Calculated properties

HSE06-D3(BJ)//r²SCAN+rVV10 predicts that the etch step (*Si)3Si• + PF5(g) → (*Si)3SiF + PF4(g) (the dangling bond taking F from PF5) on Si(111), with one H on each top Si atom (1.15 nm² cell) (remark: its k-points omit Γ, so the gap may be too wide) has an E_LUMO − E_vac of the slab (after the step, any gaseous product desorbed) of -3.66 eV.